Simulation summary

formula  case  method  d(Ti–I) for the bond broken by the reaction [Å]  MBO of the Ti–I bond that breaks in the reaction  interatomic distance for the H–H bond that undergoes cleavage [Å]  MBO(H–H), bond broken by the reaction  titanium–hydrogen distance for the bond that the reaction forms [Å]  MBO(Ti–H) for the bond formed during the reaction
post-reaction complex of the gas-phase protolysis TiH2I2 + H2 → TiH3I + HI  spin-zero state  ωB97X-D3(BJ)  2.79  0.52  3.31  0.00  1.68  0.97